First-principles data

SiO2 on fully strained Si0.75Ge0.25(001) (a∥ = a_Si), Si dangling bond (backed by two Si and one Ge, a model of the Pb1 centre) with added S near the interface, 1.0 Å from interface 1 on the Si0.75Ge0.25 side by r²SCAN (remark: one site in one model; one charge is only metastable; a lower structure may be missing; the passivant also bonds to other atoms; its rebonding leaves an atom further out short of a bond; its depth differs with its charge; the same calculation in HSE06 missed its lab check) => Fermi level position above the Si0.75Ge0.25 VBM where the stable charge state changes between +1 and 0 -0.18 eV